Computed values

When the O atom (of those within 4 Å) whose 1s level changes most at interstitial H (charge -1) in melt-quenched amorphous InGaZnO4 (quench rate 3 K/ps) is calculated with HSE06 ΔSCF on r2SCAN geometries (remark: not checked against measurements; a learned potential made the glass; most sites include a lasting rearrangement of the glass; most sites probably have a lower form), the scatter (1σ) of the core-level O 1s binding-energy shift (over 31 sites) is 0.41 eV.